Computed values

intermetallic PdFePt<sub>2</sub>Ni<sub>4</sub> [Pmmm] | DFT-PBEsol (remark: doubtful: it includes the strain energy of another functional's geometry) | ΔH<sub>f</sub>: -0.1 eV per atom
intermetallic Ag<sub>2</sub>CuIn [P3m1] | RPBE | ΔH<sub>f</sub>: 0.1 eV per atom
HfSn<sub>3</sub>Se<sub>8</sub> (hafnium tin selenide) [P-4m2] | DFT-PBE (remark: doubtful: it includes the strain energy of another functional's geometry) | ΔH<sub>f</sub>: -0.4 eV per atom
Ga<sub>3</sub>PAs<sub>2</sub> [Cm], Cm site ordering | AM05 (remark: doubtful: it includes the strain energy of another functional's geometry) | ΔH<sub>f</sub>: -0.3 eV per atom
Na2OsCl3Br3 [Fmm2] | DFT-PBEsol | ΔH<sub>f</sub>: -1.0 eV per atom
berndtite (SnS<sub>2</sub>) [P-3m1] | optB88-vdW (remark: doubtful: it includes the strain energy of another functional's geometry) | ΔH<sub>f</sub>: -0.5 eV per atom [lab value: formation enthalpy = -153.6 kJ/mol, or -0.5307 eV/atom (hexagonal, 298.15 K)]
TiMoSi2 [Pmm2] | DFT-r2SCAN | ΔH<sub>f</sub>: -0.4 eV per atom
Ba10As5ClBr4 [R-3m] | PET-OMat-S (machine-learned potential) | ΔH<sub>f</sub>: -1.7 eV per atom
intermetallic MnFeCoNi [Pmm2] | DFT-PBEsol | ΔH<sub>f</sub>: 0.0 eV per atom
GeSnO3 [Amm2] | PW91 (remark: doubtful: it includes the strain energy of another functional's geometry) | ΔH<sub>f</sub>: -1.3 eV per atom
SnZn<sub>4</sub>S<sub>5</sub> (tin zinc sulfide) [R3m] | PET-OMat-S (machine-learned potential) | ΔH<sub>f</sub>: -0.7 eV per atom
Al<sub>3</sub>P<sub>2</sub>As [P-3m1] | r2SCAN+D3(BJ) (remark: doubtful: it includes the strain energy of another functional's geometry) | ΔH<sub>f</sub>: -0.4 eV per atom
LaBi<sub>5</sub>Al<sub>2</sub>O<sub>12</sub> (lanthanum bismuth aluminum oxide) [Cm] | DFT-r2SCAN | ΔH<sub>f</sub>: -2.1 eV per atom
PdRuSi2 [Pmc21] | DFT-PBEsol (remark: doubtful: it includes the strain energy of another functional's geometry) | ΔH<sub>f</sub>: -0.7 eV per atom
Th5Sb3 [P63/mcm] | DFT-r2SCAN | ΔH<sub>f</sub>: -0.8 eV per atom
Mn<sub>2</sub>SeO<sub>6</sub> [P4<sub>2</sub>/mnm] | PBE+U | ΔH<sub>f</sub>: -1.5 eV per atom
WMoO<sub>6</sub> (tungsten molybdenum oxide) [Amm2] | rVV10 | ΔH<sub>f</sub>: -2.2 eV per atom
Ga<sub>3</sub>AlN<sub>2</sub>P<sub>2</sub> [P3m1] | DFT-PBEsol | ΔH<sub>f</sub>: -0.4 eV per atom
CrNbC (chromium niobium carbide) [P2/m] | SCAN (remark: doubtful: it includes the strain energy of another functional's geometry) | ΔH<sub>f</sub>: -0.2 eV per atom
La<sub>2</sub>GaAlO<sub>6</sub> (lanthanum gallium aluminum oxide) [P4/mmm] | DFT-PBE | ΔH<sub>f</sub>: -3.1 eV per atom
NiPb3P4 [I-42m] | DFT-PBEsol | ΔH<sub>f</sub>: 0.1 eV per atom
TiSiC<sub>2</sub> [P3m1] | optB88-vdW (remark: doubtful: it includes the strain energy of another functional's geometry) | ΔH<sub>f</sub>: -0.2 eV per atom
InGaAl2S6 [P-3m1] | DFT-PBE (remark: doubtful: it includes the strain energy of another functional's geometry) | ΔH<sub>f</sub>: -0.7 eV per atom
Mo4GaAlC2 [P-6m2] | MACE-MPA-0 (machine-learned potential) | ΔH<sub>f</sub>: -0.2 eV per atom